With r2SCAN+rVV10, we obtain for triclinic CsAsSeS₅ (P1) a shear modulus of 5 GPa and a Young's modulus of 13 GPa.

Calculations on NiCu2ZnSb2 (I212121) with r2SCAN+rVV10 yield a shear modulus of 33 GPa and a Young's modulus of 91 GPa.

With r2SCAN, we obtain for LiTaSiO5 (P21/c) a shear modulus of 66 GPa and a Young's modulus of 171 GPa.

With r2SCAN+rVV10, we obtain for monoclinic sodium bismuth sulfide (C2/c) a shear modulus of 24 GPa and a Young's modulus of 56 GPa.